Compound, Space group, System, Theory, Remark, Result
zinc-blende MgSe, -, "point defect Bi_Se, 1 out of 27", BEEF-vdW, -, net spin moment of the cell 0.999 μB; largest spin moment on one atom 0.309 μB
Cs4AuBr3, No. 65, "point defect Se_Br (site 1 of 2), 1 out of 12", LC-ωPBE, -, net spin moment of the cell 1 μB
Sr4GeTeI2, No. 10, "neutral point defect v_I (site 1 of 2), 32-atom simulation cell", PBEsol, -, net spin moment of the cell 0.972 μB; largest spin moment on one atom 0.025 μB
Si, Ia-3, "Ga substituting for Si, 1 in 64", r2SCAN+rVV10, doubtful, net spin moment of the cell 0.426 μB; largest spin moment on one atom 0.050 μB
2H-WS2, P63/mmc, "Au substituting for W, 1 in 8", r2SCAN0, "doubtful: a hybrid seldom loses a moment, so this one has probably kept a false state from its start", net spin moment of the cell 0.000 μB; largest spin moment on one atom 0.001 μB
GaS, R-3m, "Ru substituting for Ga, 1 in 14", LDA, -, net spin moment of the cell 1 μB; largest spin moment on one atom 0.507 μB
ordered Rb0.5Li0.5Cl, No. 129, "neutral point defect Cl_i, 32-atom simulation cell", r2SCAN, -, net spin moment of the cell 1 μB; largest spin moment on one atom 0.511 μB
Ga3BN3P, P3m1, "neutral Ga vacancy (site 1 of 3), 32-atom cell", r2SCAN+D4, "doubtful: the moment doesn't fit the electron count, so bands are partly filled on this k-mesh", net spin moment of the cell 2 μB; largest spin moment on one atom 0.535 μB
Co3Zn, No. 187, "neutral point defect v_Zn, 36-atom simulation cell", r2SCAN+rVV10, doubtful, net spin moment of the cell 47.43 μB
Al2PN, No. 8, "point defect O_P (site 1 of 2), 1 out of 9", LDA, doubtful, net spin moment of the cell 0.278 μB; largest spin moment on one atom 0.153 μB
wurtzite ZnO, -, "point defect Cr_Zn, 1 out of 24", r2SCAN, "doubtful: the moment doesn't fit the electron count, so bands are partly filled on this k-mesh", net spin moment of the cell 3.664 μB; largest spin moment on one atom 2.939 μB
CaSnP2O8, C2/m, "Sb substituting for Sn, 1 in 4", r2SCAN+rVV10, -, net spin moment of the cell 1 μB; largest spin moment on one atom 0.229 μB
SrZrGe2O7, No. 5, "point defect N_O (site 3 of 4), 1 out of 21", BLYP, -, net spin moment of the cell 1 μB; largest spin moment on one atom 0.559 μB
tetragonal SiS2, No. 122, "point defect In_Si, 1 out of 16", vdW-DF-cx, "doubtful: the moment doesn't fit the electron count, so bands are partly filled on this k-mesh", net spin moment of the cell 0.632 μB; largest spin moment on one atom 0.077 μB
TlFeF6, No. 148, "neutral point defect Li_i, 32-atom simulation cell", r2SCAN, -, net spin moment of the cell 19 μB; largest spin moment on one atom 4.185 μB
La6OsI10, No. 2, "neutral point defect Os_i, 34-atom simulation cell", MVS, -, net spin moment of the cell 0.000 μB; largest spin moment on one atom 0.088 μB
Rb2NaCrCl6, No. 225, "point defect Ti_Cr, 1 out of 4", PBEsol, -, net spin moment of the cell 10 μB; largest spin moment on one atom 2.859 μB
SrB2PtO6, No. 148, "point defect Co_B, 1 out of 8", optB86b-vdW, -, net spin moment of the cell 0.000 μB; largest spin moment on one atom 0.000 μB
KICl2, C2/c, "neutral K interstitial, 32-atom cell", LDA, -, net spin moment of the cell 1 μB; largest spin moment on one atom 0.181 μB
BaNiO3, P63mc, "Zr substituting for Ba, 1 in 6", r2SCAN, -, net spin moment of the cell 2 μB; largest spin moment on one atom 0.636 μB
Na5HCl4, No. 139, "neutral point defect F_i, 30-atom simulation cell", N12, -, net spin moment of the cell 0.992 μB
Ag2ZnCl4, No. 82, "neutral point defect Ag_Zn, 35-atom simulation cell", SOGGA11, -, net spin moment of the cell 0.992 μB; largest spin moment on one atom 0.170 μB
K6CuSi2O8, No. 2, "point defect F_O (site 4 of 4), 1 out of 16", r2SCAN+D4, -, net spin moment of the cell 1 μB; largest spin moment on one atom 0.612 μB
Al3PAs2, Imm2, "Ti substituting for Al (next to 2 As and 2 P), 1 in 15", PBEsol, -, net spin moment of the cell 1 μB; largest spin moment on one atom 0.656 μB